Simulation summary

HSE06+MBD-FI (on r2SCAN+rVV10's structures) run on 1T-VS2, scheme: MBD-FI, parts: layers finished: HSE06 exfoliation energy per unit area with many-body dispersion (MBD-FI) = 18.6 meV/Å^2